Computed values

LDA predicts that trigonal GePbC (space group P-3m1) (remark: doubtful: it includes the strain energy of another functional's geometry) has a ΔE_f of 0.90 eV per atom.
r²SCAN+SOC gives tetragonal AuPdTi (space group I4mm) a mean atomic volume of 15.9 Å^3/atom.
r2SCAN predicts that a Cr atom occupying a Sn lattice site in cubic perovskite SnBaO3 (substituted fraction x = 1/8) has a length of lattice vector a of 4.107 angstrom, a mean dopant–neighbour distance over the 6 closest atoms of 1.980 angstrom and a change in average atomic volume of -1.745 %.
LDA gives monoclinic NiAgO2(001) surface (space group C2/c) (5.0 Å thin film) a maximum local spin moment of 0.647 μB.
LDA predicts that a neutral Se vacancy (next to 1 Sn and 2 Ti) in a sheet of ZrTi2Sn2Se10 (30-atom cell) (remark: doubtful) has a work function Φ of 5.37 eV.
GAM gives the (010) surface of RbLiCd3O4 (space group Cm) (3.7 Å film) an ionization potential (IP) of 3.50 eV.
PBEsol predicts that the (100) surface of YScInN3 (space group P4/nmm) (6.6 Å film) has an electron affinity of 3.30 eV.
r2SCAN gives Pt substituting for Pd (site 1 of 3) in La2Pd4Ga3Al (space group C222) (1 in 12) a DOS within ~0.4 eV of E_F of 0.607 states/eV per atom.
CAM-B3LYP gives a Pb atom occupying a Sr lattice site (10-fold site) in tetragonal Sr3SiO5 (space group I4/mcm) (substituted fraction x = 1/12) a computed largest energy gap near the Fermi level of 8.168 eV and a computed ε(lowest unoccupied) − ε(highest occupied) of 8.168 eV.
sX-LDA predicts that monoclinic Sr2SiF8(001) surface (space group C2/m) (8.7 Å thin film) has an ionization potential (IP) of 8.48 eV.
r2SCAN predicts that a neutral missing Zr atom (next to 4 Co and 3 Si) in orthorhombic CoZr2Si (space group Pmc2_1) (supercell size: 32 atoms) has an average outward breathing displacement of the defect's nearest neighbours of 0.013 angstrom and a greatest distance moved by any host atom of 0.104 angstrom.
r²SCAN+SOC gives a neutral Zn antisite on the Ag site (next to 9 Ag and 3 Au) in trigonal ZnAg7Au3 (space group P3) (33-atom cell, chemical potentials of the pure elements) (remark: doubtful: it includes the strain energy of another functional's geometry) a formation energy E_f of -0.19 eV.